First-principles data

crystal & space group & case & theory & theoretical band gap E$_{g}$ [eV] & measured \\
\hline
WS$_{2}$ & No. 194 & +0.75% strain applied along the [1-100] axis & GW (G0W0@PBE) & 1.35 & unstrained WS2 (P63/mmc): band gap 1.4 eV (bulk, indirect) \\